Computed values

When Ni on C's site in C (Fd-3m) (charge -2, spin 1, about C3v symmetry, nucleus: C with 4 C at 1.54 to 1.55 Å, 2.96 Å from the atom with the most spin, mean of 3 alike) is calculated with HSE06, the isotropic HFCC for ¹³C is 3.41 MHz, the dipolar part of the ¹³C hyperfine interaction, (A∥ − A$_{iso}$)/2 is 0.50 MHz, the net unpaired spin inside the atomic Voronoi polyhedron is 0.009 electrons, the PAW-sphere s spin population of the atom is 0.001 electrons and the PAW-sphere p spin population of the atom is 0.005 electrons.
We ran r²SCAN ΔSCF on r²SCAN+rVV10 geometries on a C atom (bonded to H and 2 C; one of 4 alike) of intact adsorbed MgCp2 on a-SiO$_2$ (4.1 OH/nm²) (adsorbed at an areal density of 0.69/nm²) (remark: not checked against measurements; one small patch, and a learned potential made the glass; the surface is metastable, as it has a lower form; partly dissociated, with a bond stretched by over 18%) and found that its ΔBE(C 1s) vs. C bonded to H, 2 C and Mg in MgCp2(g) is -0.93 eV and its initial-state component of the C 1s core-level binding energy shift, referenced to C bonded to H, 2 C and Mg in isolated gas-phase MgCp2 is -0.27 eV.
When the band of the Zr-O stretch of O bonded to two Hf and Zr (mixed with the skeletal bend at Hf bonded to Cl and six O; one mode per cell) at the reacting site after the step O-H* + ZrCl4 → O-ZrCl3* + HCl on hydroxyl-terminated monoclinic HfO$_2$(-111) with 2.3 terminal and 2.3 bridged OH per nm² (supercell cross-section 1.3 nm²) is calculated with r²SCAN+rVV10 (remark: the product may have lower forms), the bond length averaged over the stretching bonds is 1.996 Å, the interatomic force constant along the bond axis, from the Cartesian Hessian is 11.1 eV/Å² and the contribution of the assigned motion to the band is 34 %.
When a substitutional silicon impurity at the aluminum site adjacent to a substitutional germanium impurity at the aluminum site (Si$_{Al}$–Ge$_{Al}$) in α-aluminum(III) oxide (No. 167) (charge -1, spin 1/2, about C3 symmetry, nucleus: Al with 6 O at 1.87 to 2.07 Å, 2.87 Å from the atom with the most spin) is calculated with HSE06 (remark: this charge is never the stable one; the isotropic part lacks core polarization), the smallest-magnitude principal value of the ²⁷Al hyperfine tensor is 34.4 MHz, the intermediate-magnitude principal component of A(²⁷Al) is 34.4 MHz and the ²⁷Al principal hyperfine constant A$_{ii}$ (largest in magnitude) is 51.2 MHz.
We ran r2SCAN on cleavage along a (0001) plane doped with Co at Ru sites in hexagonal Ru (elemental ruthenium) (No. 194) (cobalt sheet concentration 7.9/nm², equivalent to 1 in every 2 primitive planar cells, neutral supercell, split at an interlayer distance of 2.13 Å) and found that its largest magnetic moment on any atom after rigid separation by 2.2 Å is 2.01 Bohr magnetons and its maximum local magnetic moment at large rigid separation is 1.99 Bohr magnetons.
When the band of the bend of SiH bonded to three Si (the higher in wavenumber of 2 such; one mode per cell) at the reacting site after the step BH3(g) → BH2* + H* (at neighbouring atoms of two dimers in one row (bare Si and bare Si)) on otherwise H-covered Si(001)-2×1 (2.4 nm² cell) is calculated with rev-vdW-DF2 (remark: not checked against measurements; the product may have lower forms), the IR intensity per cell from the dynamic dipole normal to the surface is 0.1 km/mol.
When an isolated Fe adatom on single-layer WS$_2$ (before reaction with the surface) is calculated with rev-vdW-DF2 (remark: the same calculation in r2SCAN+rVV10 missed its lab check), the E$_{bind}$ vs. free atom (> 0 if bound) is 1.95 eV.
When a Zn atom (bonded to 4 O; 2.44 Å from the defect) at interstitial H (charge +1; as a hydroxyl; nearest metals Zn at 2.4 Å, Zn at 2.4 Å, Zn at 2.6 Å, In at 2.6 Å and In at 2.9 Å) in amorphous In-Zn oxide (In:Zn = 1:3) is calculated with LAK on r²SCAN geometries (remark: such values missed their lab check; a learned potential made the glass), the ⁶⁷Zn quadrupolar coupling constant C_Q is 20.2 MHz.
We ran r2SCAN on a substitutional bismuth impurity at the titanium site (Bi$_{Ti}$) in anatase (titanium(IV) oxide) (M$_{tot}$ = 0 μ_B at q = +1, M$_{tot}$ = 1 μ_B at q = 0) (remark: one charge is never the lowest (negative U); the carrier changes its orbital on the way; the host also self-traps holes; such barriers missed their lab check, and real ones can be far lower) and found that its classical hole trapping barrier from configuration-coordinate potential energy curves, defect charge 0 before capture is 0.50 eV and its Marcus activation energy for hole capture by the defect in charge state 0 is 0.50 eV.
When an ordered monolayer of the amine C18H39N (R-NH2 → RNH2*, R = octadecyl) on pristine Rh(111) (4.02 molecules/nm², 1 per cell) is calculated with rev-vdW-DF2 (remark: this kind of calculation missed its lab check), the height of the monolayer's topmost atom above that of the uncoated surface, excluding hydrogen atoms is 17.8 Å.
When an O atom (bonded to 4 Zn; 2.78 Å from the defect) at an O vacancy (charge +2; the missing O was bonded to 2 In and 2 Zn; nearest metals Zn at 2.2 Å, Zn at 2.7 Å, In at 2.8 Å, In at 3.0 Å and Zn at 3.1 Å) in a-InZnO (In:Zn = 1:2) is calculated with LAK on r²SCAN geometries (remark: such values missed their lab check; a learned potential made the glass), the ¹⁷O QCC (C_Q) is 3.46 MHz.
We ran rev-vdW-DF2 on the surface reaction CH$_3$NH$_2$_ads → CH$_3$NH_ads + H_ads on tetragonal MoSi$_2$(110) terminated by both Mo and Si atoms (remark: not checked against measurements) and found that its energy of reaction with all species adsorbed separately is 0.15 eV.
We ran HISS + transition-state theory with a kT/h prefactor on a regular Si-O bond near the interface of HfO2/nitrided SiO2 on Si(001) (1.4 Å into the amorphous SiO2 from interface 2, the first interface of SiO2 with HfO2, total charge 0, reaction: Si-O + H2O → Si-OH + H-O) (remark: one path at one site in one model; not checked against measurements) and found that its log10 of the ZPE-corrected reverse rate constant in s⁻¹ at 125 °C is 7.7 and its log10 of the ZPE-corrected reverse rate constant in s⁻¹ at 400 °C is 10.1.
When a substitutional magnesium impurity at the silicon site adjacent to a substitutional hafnium impurity at the silicon site (Mg$_{Si}$–Hf$_{Si}$) in β-trisilicon tetranitride (No. 176) (charge -1, spin 1/2, about Cs symmetry, nucleus: Si with 4 N at 1.73 to 1.75 Å, 3.23 Å from the atom with the most spin, mean of 2 alike) is calculated with r²SCAN on HSE06 geometries (remark: the isotropic part lacks core polarization), the ²⁹Si Fermi contact term is 3.60 MHz and the ²⁹Si dipolar hyperfine coupling T (A∥ = a$_{iso}$ + 2T) is -0.54 MHz.
We ran B2GP-PLYP-D3(BJ)//ωB97X-D3(BJ) on the gas-phase ion-pair formation e⁻ + Ti(CH2tBu)Cl3 → TiCl3⁻ + CH2tBu⁺ (rearranged) + e⁻ (remark: not checked against measurements) and found that its thermodynamic threshold energy at 0 K is 6.77 eV.
When lanthanum-doped HfO$_2$ in the polar Pca2_1 phase, La on 6.25% of cation sites with compensating V_O on 1.56% of O sites (lattice-matched to the polar phase's (111) plane under 0% biaxial strain, own minimum-energy orientation, cation disorder from a single Hf$_{30}$La$_2$O$_{63}$ SQS) is calculated with r²SCAN+rVV10, the cell volume normalized per cation site is 33.81 Å3 and the mean of the two in-plane normal stresses (positive in tension) is 0.2 GPa.
We ran HSE06 on r²SCAN geometries on an In atom (bonded to 4 O and 1 H; to 4 O without the defect; 1.87 Å from the defect) at an O vacancy holding two H (charge +2; as one H on metal and a hydroxyl; the missing O was bonded to 2 In and 1 Ga; nearest metals Ga at 1.8 Å, In at 2.1 Å, In at 2.5 Å, Ga at 2.9 Å and Zn at 3.1 Å) in non-crystalline In–Ga–Zn oxide with [In]:[Ga]:[Zn] = 2:3:1 (remark: such values missed their lab check, which had only other elements; a learned potential made the glass) and found that its C_Q(¹¹⁵In) is -418 MHz.
We ran r²SCAN on HSE06 geometries on a substitutional gold impurity at the gallium site (Au$_{Ga}$) in GaP (gallium monophosphide) (charge -1, spin 1/2, about Cs symmetry, nucleus: P with 3 Ga at 2.33 to 2.35 Å and 1 Au at 2.42 Å, with the most spin) (remark: the isotropic part lacks core polarization) and found that its ³¹P isotropic hyperfine interaction a$_{iso}$ is 284 MHz and its axial hyperfine parameter b of phosphorus-31 (with A∥ = a + 2b) is 93.3 MHz.
We ran optB88-vdW//rev-vdW-DF2 on the elementary step SiH$_2$I$_2$* → SiHI$_2$* + H* on the Si termination of tetragonal WSi$_2$(112) at 12.9 nm⁻² O precoverage (cell cross-section 1.24 nm^2) (remark: not checked against measurements; the surface itself rearranges; it may split as it lands; may include a further rebuilding of the surface) and found that its energy of reaction with all species adsorbed separately is -0.21 eV.
When interstitial H near the interface of orthorhombic HfO2(100) on amorphous Al2O3 (3.6 Å into the amorphous Al2O3 from interface 1, bonded to 1 O at charge +1, bonded to 2 Al at charge -1) is calculated with r2SCAN (remark: one site in one model; includes a wider rearrangement of the stack; the same calculation in HSE06 missed its lab check), the effective correlation energy U_eff at charge state 0 is -2.98 eV.
We ran RPBE//rev-vdW-DF2 on atomic Cl adsorbed on Si-terminated CoSi2(111) precovered with 1.3 iPr-amd per nm² (1.49 nm² cell, iPr-amd: N,N'-diisopropylacetamidinate) (remark: the same calculation in rev-vdW-DF2 missed its lab check on clean surfaces) and found that its surface binding energy of the adsorbate, E$_b$ (negative if bound) is -2.85 eV.
We ran r²SCAN+rVV10 on a single Mg atom adsorbed on Ir(100) and found that its adatom–Ir bond length (shortest) at the most stable site is 2.68 Å, its adsorption height at the most stable site, measured from the clean surface's topmost atom is 1.87 Å, its atoms-in-molecules (AIM) charge at the lowest-energy site is 1.48 e and its magnitude of the Hirshfeld atomic spin population N↑ − N↓ of the adatom at the minimum-energy site is 0.00 Bohr magnetons.
We ran LC-ωPBE-D3(BJ)/SMD//B3LYP-D4 on the aqueous cleavage of the Si-O bond of Si(OH)3-OC(O)CH3 (a cluster model of deposited SiO2) by water (helped by H3PO4) (explicit solvation by 3 further H2O, 1 mol dm⁻³ etchant, by an associative mechanism) (remark: this method missed its lab check; no saddle was found, so a constrained structure stands in for it; in ωB97M-V/SMD it lies below a neighboring minimum, so is no barrier from that side) and found that its Gibbs free energy of the first transition state (Si-O bond formation) relative to the separated reactants at 25 °C is 41.3 kJ mol⁻¹.
We ran transition-state theory on RPBE with r²SCAN+rVV10's prefactor on a single Ag atom adsorbed on Nb(100) (remark: the same calculation in r2SCAN+rVV10 missed its lab check on barriers) and found that its single-path hopping rate in the most favourable direction at 25 °C is 450000 s⁻¹, its single-path hopping rate in the most favourable direction at 100 °C is 9.5e+06 s⁻¹, its single-path hopping rate in the most favourable direction at 250 °C is 3.1e+08 s⁻¹ and its single-path hopping rate in the most favourable direction at 400 °C is 2.1e+09 s⁻¹.
We ran HISS + transition-state theory with a kT/h prefactor on an O vacancy near the interface of SiO2 on the polar faces of GaN (5.5 Å into the amorphous SiO2 from interface 2, the N face, (000-1), of GaN against SiO2, total charge 0, reaction: Si-Si + H2 → Si-H + H-Si) (remark: one path at one site in one model; may include a change elsewhere in the stack; not checked against measurements) and found that its log10 k$_f$ (k$_f$ in s⁻¹, ZPE-corrected) at 125 °C is -14.7, its log10 k$_f$ (k$_f$ in s⁻¹, ZPE-corrected) at 400 °C is -3.2, its log10 of the ZPE-corrected reverse rate constant in s⁻¹ at 125 °C is -30.9 and its log10 of the ZPE-corrected reverse rate constant in s⁻¹ at 400 °C is -12.8.
We ran PBEsol on the band of the bend of OH bonded to Ga and In (the highest in wavenumber of 4 such; one mode per cell) at the reacting site before the step O-H* + O-WF5* → (O)2WF4* + HF (earlier: WF6 binds at O-H and loses F as HF) on amorphous InGaZnO$_4$ with a surface OH density of 6.9 nm⁻² (supercell cross-section 1.2 nm²) (remark: such values missed their lab check in r2SCAN+rVV10; one small patch, and a learned potential made the glass) and found that its harmonic wavenumber is 1127 cm⁻¹.
We ran HSE06 + one-dimensional multiphonon theory on a substitutional silver impurity at the hafnium site (Ag$_{Hf}$) in ordered Hf$_{0.5}$Zr$_{0.5}$O$_2$ (No. 7) (M$_{tot}$ = 2 μ_B at q = +1, M$_{tot}$ = 1 μ_B at q = 0, metastable state at q = 0) (remark: the same atoms are lower as another defect; the host also self-traps holes; from an extrapolated curve; such values missed their lab check badly, and real capture can be far faster) and found that its direct nonradiative multiphonon hole capture cross section at T = 300 K, initial charge state 0 is 1e-15 cm², its direct nonradiative multiphonon hole capture cross section at T = 150 K, initial charge state 0 is 1e-15 cm², its direct nonradiative multiphonon hole capture cross section at T = 450 K, initial charge state 0 is 1e-15 cm², its direct multiphonon hole capture coefficient at 300 K for the defect in charge state 0 is 7.5e-09 cm³/s and its thermal activation energy of σ$_p$ near 300 K, hole capture by the defect in charge state 0 is 0.00 eV.
We ran harmonic transition-state theory on r²SCAN+rVV10//rev-vdW-DF2 on the surface reaction HfNBr$_2$* + H* ⟶ HfNBr* + HBr* on the Hf/N-terminated HfN(100) slab (remark: the same calculation in rev-vdW-DF2 missed its lab check on barriers; freeing the products takes more than this barrier; a much lower path may exist; the path's real top is probably higher; only an estimate, as no saddle converged; a reactant or product has no intact minimum) and found that its log10 k$_{fwd}$ (s⁻¹ per site, unit coverages) at 200 °C is -21.5, its log10 k$_{fwd}$ (s⁻¹ per site, unit coverages) at 300 °C is -15.2 and its log10 k$_{fwd}$ (s⁻¹ per site, unit coverages) at 400 °C is -10.9.
When the hydrogen interstitial adjacent to a substitutional lithium impurity at the magnesium site (H$_{i}$–Li$_{Mg}$) in MgO (magnesium monoxide) (charge -1, spin 1/2, about C3v symmetry, nucleus: Mg with 1 H at 1.97 Å and 6 O at 2.10 to 2.14 Å, 1.97 Å from the atom with the most spin, mean of 3 alike) is calculated with r²SCAN on HSE06 geometries (remark: this charge is never the stable one; the isotropic part lacks core polarization), the isotropic HFCC of magnesium-25 is 2.56 MHz and the anisotropic ²⁵Mg hyperfine coupling constant b (A∥ = a + 2b) is -0.56 MHz.
When GaEt3 adsorbed on fluorinated β-Ga2O3(010), with 2.9 terminal F and 8.7 bridging F per nm² (coverage 0.73 per nm², reacted: split into GaC4H10 (on F) and C2H5 (on Ga), 1 Ga-C bond opened) is calculated with rev-vdW-DF2//r²SCAN+rVV10 (remark: not checked against measurements; the surface is metastable, as it has a lower form; other products may be lower), the reactive adsorption energy relative to the gas-phase molecule (negative = exothermic) is -2.74 eV.
We ran HSE06 on a missing indium atom adjacent to a substitutional molybdenum impurity at the indium site (v$_{In}$–Mo$_{In}$) in cubic diindium trioxide (6-fold O-coordinated In site (mean distance 2.18 Å) and 6-fold O-coordinated In site (mean distance 2.19 Å), total magnetic moment 1 μB for q = +1 and 0 μB for q = 0) (remark: one charge is never the lowest (negative U)) and found that its mass-weighted lattice relaxation ΔQ between the +1 and 0 charge states is 2.94 amu^½ Å and its largest atomic displacement between the +1 and 0 charge states is 0.17 Å.
We ran r²SCAN + harmonic transition-state theory on F$_{i}$ migration in hexagonal Os (osmium) (No. 194) (fastest diffusion direction [001], 1 bar F$_2$, dilute limit assumed, compound formation neglected) (remark: not checked against measurements; reaching this path from the most stable site may cost more) and found that its log10 permeability in atoms/(m·s) at 100 °C is -64.0, its log10 permeability in atoms/(m·s) at 400 °C is -27.4 and its log10 permeability in atoms/(m·s) at 800 °C is -10.3.